compound	space group	case	method	remark	result
Cs1 Ge2 K1 Pd1	No. 187	+2% biaxial strain in the (10-10) plane	SOGGA	-	energy relative to the unstrained structure 8.017 meV/atom; average of the two in-plane principal stresses (tension taken as positive) 1.549 GPa
Al5 As1 N4	No. 119	-	HSE06	without LO-TO splitting	ω_max(Γ) 765 1/cm